First-principles data

When Zn2Ag2Mg (space group P4/mbm, tetragonal) is calculated with r²SCAN, the interband ε2 (0.5 eV) is 44, the interband ε2 (0.75 eV) is 60, the interband ε2 (1 eV) is 73, the interband ε2 (1.25 eV) is 41, the interband ε2 (1.5 eV) is 29 and the interband ε2 (2 eV) is 30.